formula, case, functional, remark, "Eb(H) referenced to H interstitial 5.0 Å inside a-InGaZnO4, bound > 0, EF = EV of a-InGaZnO4 [eV]"
V_O with added H near the a-SiO2/a-InGaZnO4 interface (model 2), 3.2 Å from interface 1 on the amorphous InGaZnO4 side, r²SCAN, one site in one model; a nearby site is lower; a lower state of another sort isn't counted; a lower structure may be missing; the passivant doesn't stay bonded at the defect; includes a wider rearrangement of the stack; an unsure charge correction; not checked against measurements, 1.75